Calculated properties

Within PBEsol, anti-ThCr2Si2-type BiGd2O2 (+2% biaxial strain in the (001) plane, other dimensions held) is found to have a DOS near EF (about ±0.2 eV) of 0.147 states/eV per atom, a DOS spin polarization near EF of -11.20 %, a maximum local spin moment of 6.837 μB, a strain energy Es of 9.556 meV per atom and a half-trace of the in-plane stress tensor (compression negative) of 3.627 GPa.
Within r2SCAN, AgIn2LiSe8Sn2 in Imm2, #44 is found to have a ΔHf of -0.6 eV/atom.
Within r2SCAN+D3(BJ), AgAl5IrY in C2/m, #12 (-1% uniaxial strain along [010]) is found to have a calculated band gap Eg of 0.0 eV.
Within PBEsol, Bi2In2Se3Te3 in R3m, #160 is found to have an average electron effective mass of 0.23 m_0.
Mg2O6SbY in R3, #146 (+2.4% shear strain between [0001] and [1-100]) was studied in r2SCAN (remark: doubtful), where its hole effective mass (harmonic mean over directions) equals 3.705 m_0.
Within MACE-MPA-0 (machine-learned potential), Ba3Ni2O6 in I4/mmm (-2.4% biaxial strain in the (100) plane, other dimensions held) is found to have a strain energy Es of 11.99 meV per atom and a half-trace of the in-plane stress tensor (compression negative) of -5.287 GPa.
SbSnPS6 in R3 was studied in r2SCAN, where its ΔHf equals -0.1 eV/atom.
Within r2SCAN+D3(BJ), Ba2CaS3 in P-3m1, #164 (remark: doubtful: it includes the strain energy of another functional's geometry) is found to have a ΔHf of -2.5 eV/atom.
FeGaSnZr6 in P-6, #174 (-3% biaxial strain in the (0001) plane) was studied in PBEsol, where its DOS near EF (about ±0.2 eV) equals 1.258 states/eV per atom, its strain energy Es equals 15.02 meV per atom and its half-trace of the in-plane stress tensor (compression negative) equals -3.429 GPa.
LiNaTa2S6 in Amm2 was studied in r2SCAN, where its hole effective mass (harmonic mean over directions) equals 1.138 m_0.
Within MACE-MPA-0 (machine-learned potential), Co2Cu3Mo3 in R32, #155 is found to have a VRH shear modulus G of 66.27 GPa, an E_Hill of 180.8 GPa, an elastic stiffness coefficient c11 of 292.0 GPa, an elastic stiffness coefficient c12 of 179.5 GPa, an elastic stiffness coefficient c13 of 188.2 GPa and an elastic stiffness coefficient c33 of 304.4 GPa.
PdRhTi6 in Pm-3, #200 (on the lattice of V6RhPd) was studied in MACE-MPA-0 (machine-learned potential), where its aggregate compressional wave velocity VP equals 6.473 km/s, its transverse sound velocity vt of the polycrystalline aggregate equals 2.975 km/s and its Debye temperature derived from elastic moduli equals 418.1 K.
Within MACE-MPA-0 (machine-learned potential), As2Ir2O7 in Fd-3m, #227 is found to have a wavenumber of the lowest-lying optical phonon at the Brillouin zone centre (negative if imaginary) of -292.8 cm⁻¹.
SSe7Sn3Ti in Pm, #6 (-0.8% biaxial strain in the (001) plane) was studied in MGGAC, where its E_onset (α = 10 μm⁻¹) equals 1.345 eV, its power reflection coefficient at 589 nm equals 27.88 %, its index of refraction at 589 nm equals 3.059, its k at 589 nm equals 0.699, its index of refraction at 193 nm equals 2.271 and its k at 193 nm equals 2.182.
Within r2SCAN, Mg3MnO4 in Cmmm is found to have a VRH shear modulus G of 110.1 GPa, an E_Hill of 270.4 GPa, a maximum local spin moment of 4.342 μB, a Poisson's ratio (Hill) of 0.228, an aggregate compressional wave velocity VP of 8.727 km/s and a transverse sound velocity vt of the polycrystalline aggregate of 5.181 km/s.
Within HSE06, AuCs3K2Sb2 in R-3m, #166 (on the lattice of Cs3K2AuAs2) is found to have a calculated band gap Eg of 1.9 eV.